Calculated properties

1. BaSr2PtBO2N in P4/nmm: r2SCAN+rVV10 mass density 6.90 g/cm^3, E_coh per atom 5.58 eV per atom, Fermi-level density of states 0.05 per eV per atom
2. InCl in I-42m, (211) surface: r2SCAN+rVV10 surface formation energy 0.27 J m-2